Computed values

Within HSE06, MgNiO2 (magnesium nickel oxide) [No. 47] (uniaxial [001] strain of -4.5%) is found to have a highest phonon frequency at q = 0 for the cell used in the calculation of 645.4 cm^-1, a maximum spin magnetic moment on a single atom of 1.676 Bohr magnetons, a strain energy Es of 21.55 meV/atom and a stress along the uniaxial loading direction (positive for tension) of -18.05 GPa.

InAu2Sb (indium gold antimonide) [No. 6] was studied in r2SCAN+D3(BJ) (remark: doubtful: it includes the strain energy of another functional's geometry), where its formation energy from the elements equals -0.13 eV per atom.